First-principles data

When Mn-site Fe (Fe_Mn) in InMnMoC in P3̄m1 (1 in 8) is calculated with HSE, the electronic density of states near the Fermi level (within about 0.4 eV) is 0.306 states/eV per atom, the spin polarisation of the electronic states near the Fermi level is 9.87 %, the total spin magnetic moment of the cell is 25.88 μ_B and the maximum spin magnetic moment on a single atom is 3.571 μ_B.

We ran r²SCAN on neutral antisite Ni on the Co sublattice (Ni_Co) in Ni₂PdCo in Cm (36-atom cell) and found that its electronic density of states near the Fermi level (within about 0.4 eV) is 1.084 states/eV per atom, its spin polarisation of the electronic states near the Fermi level is -68.28 %, its total spin magnetic moment of the cell is 32.27 μ_B and its maximum spin magnetic moment on a single atom is 2.098 μ_B.